{"formula": "monoclinic OsTeSe", "sg": "P2/m, no. 10", "xc": "HSE", "remark": "doubtful: it includes the strain energy of another functional's geometry", "E_form [eV per atom]": -0.23}
{"formula": "orthorhombic CdLi2SiSe2Te2", "sg": "Fmm2, no. 42", "xc": "WC", "remark": "doubtful: it includes the strain energy of another functional's geometry", "E_form [eV per atom]": -0.62}